Computed values

Q: What does HSE give for an As vacancy near the interface of Al2O3 on cation-terminated In0.5Ga0.5As(001) (2.0 Å into the In0.5Ga0.5As from interface 1, the upper cation-terminated (001) face of In0.5Ga0.5As against Al2O3) (remark: one site in one model; one charge is only metastable; includes a wider rearrangement of the stack; this method missed its lab check)?
A: The ε(-1/-3) − E$_{VBM}$, In$_{0.5}$Ga$_{0.5}$As is 1.60 eV and the ε(-2/-3) − E$_{VBM}$, In$_{0.5}$Ga$_{0.5}$As is 1.27 eV.

Task: estimate the TASK result for interstitial H near the interface of pseudomorphic In0.5Ga0.5As on InP(001) (8.9 Å into the In0.5Ga0.5As from interface 1, bonded to 1 As at charge +1, bonded to 1 Ga at charge -1) (remark: one site in one model; the same calculation in HSE06 missed its lab check).
Answer: ε(+1/-1) − E$_{VBM}$, In$_{0.5}$Ga$_{0.5}$As 0.68 eV